DFT results

NaH2I (Pmmn, #59) by HSE -> calculated band gap 5.01 eV
Al2GaFe3 (P4/mmm, #123), -1.2% biaxial strain in the (001) plane by AM05 -> density of states within about 0.2 eV of the Fermi level 1.098 states/eV per atom, spin polarisation near the Fermi level -70.68 %, largest spin moment on one atom 0.773 μB, energy relative to the unstrained cell -2.583 meV/atom, mean in-plane stress, positive in tension -3.616 GPa
HgAu2SiS3Te (Cm, #8), +1.5% biaxial strain in the (001) plane by B3PW91 -> volume 27.6 Å³ per atom
V2Ir3In (P4/mmm) by GGA-PBEsol -> bulk modulus 249 GPa
SnPbTe2 (R3m, #160), -1.2% uniaxial strain along [1-100] by HISS -> lowest optical phonon at the zone centre (negative if imaginary) 40.13 cm⁻¹
CrTa5 (C2/m, #12), -1% uniaxial strain along [001] by r²SCAN -> longest distance from Ta to its first shell of neighbours 3.393 Å, mean transverse strain 0.343 %
Co3Fe2Mn (P4/mmm, #123), -1.2% biaxial strain in the (110) plane by BLYP -> density of states within about 0.2 eV of the Fermi level 0.524 states/eV per atom, spin polarisation near the Fermi level -10.68 %, largest spin moment on one atom 3.122 μB
GaPtV (F-43m, #216) by vdW-DF3-opt1 -> bulk modulus 172 GPa
ZnSc3O (Pm-3m, #221) by r²SCAN -> lattice constant a 4.346 Å, density 4.375 g/cm³, mean distance to the nearest neighbour 2.353 Å
SiSn (P-6m2), +0.8% biaxial strain in the (0001) plane by GGA-PBEsol -> calculated band gap 0.00 eV
Pd2Fe2Cr (I4/mmm, #139), at 1.5 GPa by PET-OMat-S (machine-learned potential) -> lowest optical phonon at the zone centre (negative if imaginary) 90.76 cm⁻¹
BeCd3Te4 (Cm) by r²SCAN -> transverse speed of sound in a polycrystal 1.748 km/s, elastic Debye temperature 184.0 K